Calculations on SrLa2Rh2 (space group C2/m) with r2SCAN yield a minimum lanthanum–rhodium bond distance d_min of 2.77 angstrom and a minimum strontium–rhodium bond distance d_min of 3.08 angstrom.
Calculations on orthorhombic Ca6Ni2Cu (space group #71) with r2SCAN yield a minimum Ni–Ni interatomic distance of 2.28 angstrom, a minimum calcium–nickel bond distance d_min of 2.87 angstrom and a minimum calcium–copper bond distance d_min of 3.00 angstrom.
With r2SCAN+U, we obtain for monoclinic Ba2CuZnFe2F14 (space group #15) a minimum copper–fluorine bond distance d_min of 1.91 angstrom, a minimum iron–fluorine bond distance d_min of 1.92 angstrom, a minimum zinc–fluorine bond distance d_min of 2.08 angstrom and a minimum barium–fluorine bond distance d_min of 2.64 angstrom.
Calculations on monoclinic Rb3BrClF (space group #11) with r2SCAN+rVV10 yield a minimum rubidium–fluorine bond distance d_min of 2.68 angstrom, a minimum rubidium–chlorine bond distance d_min of 3.25 angstrom and a minimum rubidium–bromine bond distance d_min of 3.43 angstrom.
With r2SCAN, we obtain for trigonal IrGe4 (space group #152) a minimum iridium–germanium bond distance d_min of 2.53 angstrom and a minimum Ge–Ge interatomic distance of 2.56 angstrom.
Calculations on orthorhombic BaCaZnTe3 (space group #63) with r2SCAN+rVV10 yield a minimum zinc–tellurium bond distance d_min of 2.64 angstrom, a minimum calcium–tellurium bond distance d_min of 3.11 angstrom and a minimum barium–tellurium bond distance d_min of 3.51 angstrom.
With r2SCAN+U, we obtain for trigonal SrUVO6 (space group #149) a minimum vanadium–oxygen bond distance d_min of 1.94 angstrom, a minimum uranium–oxygen bond distance d_min of 2.08 angstrom and a minimum strontium–oxygen bond distance d_min of 2.55 angstrom.
Calculations on Ca2TeBr2 (space group P-3m1) with r2SCAN+rVV10 yield a minimum calcium–bromine bond distance d_min of 2.92 angstrom and a minimum calcium–tellurium bond distance d_min of 3.15 angstrom.
Calculations on Mg11Mn2O13 (space group Immm) with r2SCAN+U yield a minimum magnesium–oxygen bond distance d_min of 2.08 angstrom and a minimum manganese–oxygen bond distance d_min of 2.12 angstrom.
With r2SCAN+rVV10, we obtain for LaMn4Se8 (space group R-3m) a minimum manganese–selenium bond distance d_min of 2.53 angstrom and a minimum lanthanum–selenium bond distance d_min of 2.96 angstrom.
With r2SCAN+U, we obtain for orthorhombic Ba4La2Cu6O13 (space group #69) a minimum copper–oxygen bond distance d_min of 1.82 angstrom, a minimum lanthanum–oxygen bond distance d_min of 2.49 angstrom and a minimum barium–oxygen bond distance d_min of 2.73 angstrom.
Calculations on Sc3GaS2 (space group Immm) with r2SCAN yield a minimum scandium–sulfur bond distance d_min of 2.60 angstrom and a minimum scandium–gallium bond distance d_min of 2.67 angstrom.
With r2SCAN+U, we obtain for monoclinic Cs2Cu3ThF12 (space group #5) a minimum copper–fluorine bond distance d_min of 1.90 angstrom, a minimum thorium–fluorine bond distance d_min of 2.25 angstrom and a minimum cesium–fluorine bond distance d_min of 3.14 angstrom.
Calculations on tetragonal Pd2CuZn (space group #123) with r2SCAN yield a minimum palladium–copper bond distance d_min of 2.60 angstrom and a minimum palladium–zinc bond distance d_min of 2.60 angstrom.
Calculations on monoclinic CsMo3O9 (space group #12) with r2SCAN+U yield a minimum molybdenum–oxygen bond distance d_min of 1.68 angstrom and a minimum cesium–oxygen bond distance d_min of 2.97 angstrom.
Calculations on tetragonal Ca2Pd3AuSb4 (space group #115) with r2SCAN yield a minimum palladium–antimony bond distance d_min of 2.59 angstrom, a minimum gold–antimony bond distance d_min of 2.74 angstrom and a minimum calcium–antimony bond distance d_min of 3.41 angstrom.
With r2SCAN, we obtain for orthorhombic HfCrGe2 (space group #55) a minimum chromium–germanium bond distance d_min of 2.48 angstrom, a minimum Ge–Ge interatomic distance of 2.50 angstrom and a minimum hafnium–germanium bond distance d_min of 2.75 angstrom.
Calculations on hexagonal CeZnIn (space group #194) with r2SCAN yield a minimum zinc–indium bond distance d_min of 2.74 angstrom and a minimum cerium–indium bond distance d_min of 3.34 angstrom.
Calculations on triclinic C15H13ClN2S (space group #2) with r2SCAN+rVV10 yield a minimum carbon–hydrogen bond distance d_min of 1.08 angstrom, a minimum carbon–nitrogen bond distance d_min of 1.34 angstrom, a minimum C–C interatomic distance of 1.37 angstrom, a minimum carbon–sulfur bond distance d_min of 1.73 angstrom and a minimum carbon–chlorine bond distance d_min of 1.74 angstrom.
With r2SCAN+U, we obtain for trigonal Ba2Mn2AlF11 (space group #145) a minimum aluminum–fluorine bond distance d_min of 1.75 angstrom, a minimum manganese–fluorine bond distance d_min of 2.02 angstrom and a minimum barium–fluorine bond distance d_min of 2.62 angstrom.
With r2SCAN, we obtain for monoclinic La3Co2Zn2 (space group #12) a minimum Co–Co interatomic distance of 2.25 angstrom, a minimum cobalt–zinc bond distance d_min of 2.61 angstrom and a minimum lanthanum–cobalt bond distance d_min of 2.94 angstrom.
With r2SCAN, we obtain for monoclinic K2Re3C2N2Se5 (space group #14) a minimum carbon–nitrogen bond distance d_min of 1.17 angstrom, a minimum rhenium–carbon bond distance d_min of 2.08 angstrom, a minimum Se–Se interatomic distance of 2.38 angstrom, a minimum rhenium–selenium bond distance d_min of 2.52 angstrom and a minimum potassium–nitrogen bond distance d_min of 2.75 angstrom.
With r2SCAN, we obtain for LaMg4Ni2 (space group Cmmm) a minimum Ni–Ni interatomic distance of 2.33 angstrom, a minimum magnesium–nickel bond distance d_min of 2.68 angstrom and a minimum lanthanum–nickel bond distance d_min of 3.19 angstrom.
With r2SCAN+rVV10, we obtain for orthorhombic C8H6Br2O (space group #19) a minimum carbon–hydrogen bond distance d_min of 1.08 angstrom, a minimum carbon–oxygen bond distance d_min of 1.22 angstrom, a minimum C–C interatomic distance of 1.38 angstrom and a minimum carbon–bromine bond distance d_min of 1.89 angstrom.
Calculations on rhombohedral K6PuO6 (space group #148) with r2SCAN yield a minimum plutonium–oxygen bond distance d_min of 2.10 angstrom and a minimum potassium–oxygen bond distance d_min of 2.62 angstrom.
Calculations on monoclinic Ce4IrBr5 (space group #12) with r2SCAN+U yield a minimum cerium–iridium bond distance d_min of 2.69 angstrom and a minimum cerium–bromine bond distance d_min of 3.04 angstrom.
Calculations on tetragonal Sc2NiIr3Si4 (space group #115) with r2SCAN yield a minimum iridium–silicon bond distance d_min of 2.33 angstrom, a minimum nickel–silicon bond distance d_min of 2.36 angstrom and a minimum scandium–silicon bond distance d_min of 2.97 angstrom.
With r2SCAN, we obtain for tetragonal MgRhPd6 (space group #123) a minimum Pd–Pd interatomic distance of 2.75 angstrom, a minimum rhodium–palladium bond distance d_min of 2.75 angstrom and a minimum magnesium–palladium bond distance d_min of 2.76 angstrom.
With r2SCAN+rVV10, we obtain for tetragonal indium antimonide (InSb) (space group #136) a minimum indium–antimony bond distance d_min of 2.81 angstrom.
Calculations on triclinic C12H6N4O2S (space group #2) with r2SCAN+rVV10 yield a minimum carbon–hydrogen bond distance d_min of 1.08 angstrom, a minimum carbon–nitrogen bond distance d_min of 1.29 angstrom, a minimum C–C interatomic distance of 1.38 angstrom and a minimum oxygen–sulfur bond distance d_min of 1.43 angstrom.
Calculations on tetragonal Cs3Ca2I2Cl5 (space group #139) with r2SCAN+rVV10 yield a minimum calcium–chlorine bond distance d_min of 2.69 angstrom, a minimum calcium–iodine bond distance d_min of 3.11 angstrom and a minimum cesium–chlorine bond distance d_min of 3.68 angstrom.
Calculations on monoclinic KBa2ReO6 (space group #14) with r2SCAN yield a minimum rhenium–oxygen bond distance d_min of 1.88 angstrom, a minimum potassium–oxygen bond distance d_min of 2.58 angstrom and a minimum barium–oxygen bond distance d_min of 2.65 angstrom.